GGA-PBEsol predicts that AlMg$_7$ [P$\bar{6}$m2] has a density of states within about 0.2 eV of the Fermi level of 0.413 states/eV per atom. GGA-PBE gives As$_3$Ga$_7$PSb$_3$ [P1] (remark: doubtful: the gap is so narrow that the bands may be crossed or inverted) a calculated band gap of 0.04 eV. LDA gives MnPbS$_3$ [P6$_3$mc] a largest spin moment on one atom of 2.603 μB. LDA gives O$_9$TeW$_2$ [Imma] (Imma order with 67% unlike pairs) a mean electron mass of 0.50 electron masses. PET-OMat-S (machine-learned potential) gives SiGe [Pmma] a volume of 21.9 Å³ per atom. GGA-PBE gives IrPt [C2/m] (at 2 GPa) a density of states within about 0.2 eV of the Fermi level of 1.293 states/eV per atom and a mean Fermi velocity of 3.876 10⁵ m/s. GGA-PBEsol gives a two-dimensional (2D) nanosheet of Bi$_2$Se$_3$ a calculated band gap of 0.82 eV. LDA+U gives Li3Fe3PdO8 [R-3m] a net moment of 1.00 μB per atom.